Compound  Symmetry  Case  Functional  Mean density of states in a window of roughly ±0.2 eV centred on EF [states/eV per atom]
Mo1 Nb2 Ti1 (110) surface  No. 225  9.1 Å film  optB88-vdW  1.436
Ge3 Te4  -  (001)-oriented film, about 12 Å thick  LDA  0.372
Ga1 La6 Sn2  -  (10-10)-oriented film, about 7 Å thick (on the ordered crystal's own axes)  r2SCAN  1.476
La3V2N6  I4/mmm  (101) surface, 3.8 Å film  PBEsol  0.646
Al1 Ni3 (100) surface  No. 59  6.1 Å film  r2SCAN+rVV10  1.415
HfAg3  P4/nmm  (100) surface, 8.0 Å film  PBEsol  0.505
Nb1 O4 Ti1 (110) surface  No. 109  7.1 Å film  HSE06  0.135
Ru2PtNiAl4  P4/mmm  -  r2SCAN  0.252